Calculated properties

Within SevenNet-0 (machine-learned potential), intermetallic Mg4Pt2GaSn (No. 187) (-0.5% uniaxial strain along [1-100]) is found to have a V/N of 19 Å3/atom.
intermetallic TiNb2PtCu6 (No. 99) was studied in PBEsol, where its V/N equals 13 Å3/atom.